Computed values

[DD-RSH-CAM] HfZrO4 (P21, monoclinic), S substituting for O, Wyck. 2a, frac. coords. 0.43 0.14 0.37 (remark: further charges may be stable): transition level above valence band (+4/+2) = 2.12 eV, transition level below conduction band (+4/+2) = 4.61 eV, transition level above valence band (+2/0) = 2.68 eV, transition level below conduction band (+2/0) = 4.06 eV, transition level above valence band (0/-1) = 5.99 eV, transition level below conduction band (0/-1) = 0.75 eV